## low-cristobalite SiO2(101) (single-silanol coverage: 4.9 nm⁻²), band of the C-C stretch of CH2 bonded to C and N (2 modes per cell) at the reacting site after the step O-H* + SiMe3(NC4H8) → O-SiMe2(NC4H8)* + CH4, cell covering 1.6 square nanometres
PBEsol results
remark: not checked against measurements; the product may have lower forms
out-of-plane IR intensity per cell: 2.2 km/mol